Q: What does r²SCAN+rVV10 give for ordered Rb1.5K1.5Bi (P3m1, No. 156)?
A: The mean Bader charge on rubidium atoms is 0.65 e, the mean Bader charge on potassium atoms is 0.70 e and the mean Bader charge on bismuth atoms is -2.03 e.

Task: estimate the r2SCAN meta-GGA result for Sc2ZnP (Amm2, No. 38).
Answer: mean Bader charge on scandium atoms 1.49 e, mean Bader charge on zinc atoms -1.16 e and mean Bader charge on phosphorus atoms -1.82 e

Q: What does r²SCAN+rVV10 give for C4H5NO3 (P212121, No. 19)?
A: The mean Bader charge on carbon atoms is 0.74 e, the mean Bader charge on hydrogen atoms is 0.21 e, the mean Bader charge on oxygen atoms is -1.07 e and the mean Bader charge on nitrogen atoms is -0.76 e.

Q: What does r2SCAN meta-GGA give for WAlSi (Fdd2, No. 43)?
A: The mean Bader charge on tungsten atoms is -1.04 e, the mean Bader charge on aluminum atoms is 1.92 e and the mean Bader charge on silicon atoms is -0.87 e.

Q: What does r2SCAN meta-GGA give for MgAg3Ga6 (Cmc21, No. 36)?
A: The mean Bader charge on magnesium atoms is 1.55 e, the mean Bader charge on silver atoms is -0.44 e and the mean Bader charge on gallium atoms is -0.04 e.

Q: What does r²SCAN+U give for Sr3Ti2NbO9 (P-3m1, No. 164)?
A: The mean Bader charge on strontium atoms is 1.63 e, the mean Bader charge on titanium atoms is 2.29 e, the mean Bader charge on niobium atoms is 2.71 e and the mean Bader charge on oxygen atoms is -1.35 e.

Task: estimate the r2SCAN meta-GGA result for DyFeB4 (Pbam).
Answer: mean Bader charge on dysprosium atoms 1.68 e, mean Bader charge on iron atoms 0.48 e and mean Bader charge on boron atoms -0.54 e

Q: What does r²SCAN+rVV10 give for Cs2Li2VTe4 (C222, No. 21)?
A: The mean Bader charge on cesium atoms is 0.78 e, the mean Bader charge on lithium atoms is 0.87 e, the mean Bader charge on vanadium atoms is 1.18 e and the mean Bader charge on tellurium atoms is -1.12 e.

Q: What does r2SCAN meta-GGA give for CaTi2O5 (C2, No. 5)?
A: The mean Bader charge on calcium atoms is 1.66 e, the mean Bader charge on titanium atoms is 2.31 e and the mean Bader charge on oxygen atoms is -1.26 e.

Q: What does r2SCAN meta-GGA give for Mn4Co3Pt (Pmmm, No. 47)?
A: The mean Bader charge on manganese atoms is 0.61 e, the mean Bader charge on cobalt atoms is -0.40 e and the mean Bader charge on platinum atoms is -1.24 e.

Q: What does r2SCAN meta-GGA give for Ti3P-type Nb3Si (P42/n)?
A: The mean Bader charge on niobium atoms is 0.51 e and the mean Bader charge on silicon atoms is -1.52 e.

Q: What does r²SCAN+rVV10 give for C8H8CdN6S2 (P21/c, No. 14)?
A: The mean Bader charge on cadmium atoms is 1.28 e, the mean Bader charge on carbon atoms is 0.61 e, the mean Bader charge on nitrogen atoms is -1.35 e, the mean Bader charge on hydrogen atoms is 0.22 e and the mean Bader charge on sulfur atoms is 0.13 e.

Task: estimate the r2SCAN meta-GGA result for ScNiSb (P63/mmc).
Answer: mean Bader charge on scandium atoms 1.57 e, mean Bader charge on nickel atoms -0.65 e and mean Bader charge on antimony atoms -0.92 e

Q: What does r2SCAN meta-GGA give for CuAuSe3S (P21/m, No. 11)?
A: The mean Bader charge on copper atoms is 0.47 e, the mean Bader charge on gold atoms is 0.15 e, the mean Bader charge on selenium atoms is -0.11 e and the mean Bader charge on sulfur atoms is -0.31 e.

Q: What does r2SCAN meta-GGA give for TaNb6 (I4/mmm, No. 139)?
A: The mean Bader charge on tantalum atoms is -0.12 e and the mean Bader charge on niobium atoms is 0.02 e.

Q: What does r²SCAN+U give for NiP2TeO8 (P-1, No. 2)?
A: The mean Bader charge on nickel atoms is 1.43 e, the mean Bader charge on phosphorus atoms is 3.87 e, the mean Bader charge on tellurium atoms is 2.57 e and the mean Bader charge on oxygen atoms is -1.47 e.

Q: What does r²SCAN+rVV10 give for NaYGeCl6 (P-31c)?
A: The mean Bader charge on sodium atoms is 0.89 e, the mean Bader charge on yttrium atoms is 2.18 e, the mean Bader charge on germanium atoms is 1.20 e and the mean Bader charge on chlorine atoms is -0.71 e.

Q: What does r2SCAN meta-GGA give for Na2GeP2 (Ibam)?
A: The mean Bader charge on sodium atoms is 0.84 e, the mean Bader charge on germanium atoms is 0.67 e and the mean Bader charge on phosphorus atoms is -1.18 e.

Q: What does r2SCAN meta-GGA give for LaPdAg (Pmma, No. 51)?
A: The mean Bader charge on lanthanum atoms is 1.54 e, the mean Bader charge on palladium atoms is -0.97 e and the mean Bader charge on silver atoms is -0.57 e.

Q: What does r2SCAN meta-GGA give for NiRu4Ir7 (P-1, No. 2)?
A: The mean Bader charge on nickel atoms is 0.29 e, the mean Bader charge on ruthenium atoms is 0.27 e and the mean Bader charge on iridium atoms is -0.20 e.

Task: estimate the r2SCAN meta-GGA result for V3Sb2S6 (P63/mcm, No. 193).
Answer: mean Bader charge on vanadium atoms 1.45 e, mean Bader charge on antimony atoms 0.50 e and mean Bader charge on sulfur atoms -0.89 e

Q: What does r²SCAN+rVV10 give for cubic caesium antimonide?
A: The mean Bader charge on cesium atoms is 0.63 e and the mean Bader charge on antimony atoms is -1.90 e.

Q: What does r2SCAN meta-GGA give for CaPdAg3 (P21/m, No. 11)?
A: The mean Bader charge on calcium atoms is 1.37 e, the mean Bader charge on palladium atoms is -0.58 e and the mean Bader charge on silver atoms is -0.26 e.

Task: estimate the r2SCAN meta-GGA result for SrCu2Al2 (P4/nmm, No. 129).
Answer: mean Bader charge on strontium atoms 1.35 e, mean Bader charge on copper atoms -1.54 e and mean Bader charge on aluminum atoms 0.86 e

Task: estimate the r2SCAN meta-GGA result for Zr6CrSb2 (P-62m, No. 189).
Answer: mean Bader charge on zirconium atoms 0.92 e, mean Bader charge on chromium atoms -1.81 e and mean Bader charge on antimony atoms -1.85 e

Q: What does r²SCAN+rVV10 give for Rb2KCaCl5 (Immm)?
A: The mean Bader charge on rubidium atoms is 0.86 e, the mean Bader charge on potassium atoms is 0.91 e, the mean Bader charge on calcium atoms is 1.57 e and the mean Bader charge on chlorine atoms is -0.84 e.

Task: estimate the r2SCAN meta-GGA result for SrCu10In (Pmmm, No. 47).
Answer: mean Bader charge on strontium atoms 1.34 e, mean Bader charge on copper atoms -0.19 e and mean Bader charge on indium atoms 0.52 e

Q: What does r2SCAN meta-GGA give for LaY2ZrO (P4/mmm, No. 123)?
A: The mean Bader charge on lanthanum atoms is 0.53 e, the mean Bader charge on yttrium atoms is 1.11 e, the mean Bader charge on zirconium atoms is -1.23 e and the mean Bader charge on oxygen atoms is -1.53 e.

Q: What does r2SCAN meta-GGA give for CePt2Ge2 (P4/nmm, No. 129)?
A: The mean Bader charge on cerium atoms is 1.64 e, the mean Bader charge on platinum atoms is -1.12 e and the mean Bader charge on germanium atoms is 0.30 e.

Task: estimate the r2SCAN meta-GGA result for FeAuAl2 (P4/mmm).
Answer: mean Bader charge on iron atoms -1.81 e, mean Bader charge on gold atoms -1.67 e and mean Bader charge on aluminum atoms 1.74 e

Q: What does r²SCAN+rVV10 give for KYMgCl6 (P-31c, No. 163)?
A: The mean Bader charge on potassium atoms is 0.88 e, the mean Bader charge on yttrium atoms is 2.19 e, the mean Bader charge on magnesium atoms is 1.74 e and the mean Bader charge on chlorine atoms is -0.80 e.

Q: What does r2SCAN meta-GGA give for Ti2SiP3 (P-4m2, No. 115)?
A: The mean Bader charge on titanium atoms is 1.47 e, the mean Bader charge on silicon atoms is 0.37 e and the mean Bader charge on phosphorus atoms is -1.10 e.